| compound | case | theory | remark | equilibrium charge state for EF = E_VBM of 4H-SiC [e] | defect charge state with the Fermi level at the conduction band edge of 4H-SiC [e] |
|---|---|---|---|---|---|
| near-interfacial N atom occupying one C site in a stack of SiO2 on the polar planes of 4H-SiC | 3.9 Å into the 4H-SiC from interface 1, the Si face, (0001), of 4H-SiC against SiO2, at a site bonded to 4 Si | TASK | one site in one model; shallow levels aren't counted | 1 | -1 |